Computed values

amorphous SiO2 with 4.1×10¹⁴ OH/cm², reaction O-H* + HfCl4 → O-HfCl3* + HCl at a full inhibitor layer of 1,3-dimethylimidazol-2-ylidene (bound by IMe + H* → C5H9N2*; 0.7 per nm²), 1.45 nm² surface unit cell, gas-phase pressure of 10 Pa; transition-state theory on r2SCAN+rVV10 (remark: not checked against measurements; one patch of a glass that a learned potential made; the slab has a lower form; with estimated vibrations); log10 k_des (k_des in s⁻¹) for the gaseous product at 250 °C: 12.6; log10 of the probability of reaction per gas-surface collision at 250 °C: 0.0